delafossite AgAlO2 in R-3m / hybrid DFT (HSE06) / computed minimum vertical band gap 4.441 eV
GaIn$_{3}$Se$_{3}$S in P3m1, biaxially strained by +2% in the (0001) plane, cell otherwise fixed / hybrid DFT (HSE06) / computed energy gap 0.8 eV
ScB5N6 in R32, at 1.5 GPa / PBE+D3(BJ) / relative change in volume ΔV/V$_{0}$ -3.682 %
tantalum niobium nitride TaNb$_{3}$N$_{4}$ in C2/m, P = 2.5 GPa / MACE-MPA-0 (machine-learned potential) / average volume per atom 11 Å3/atom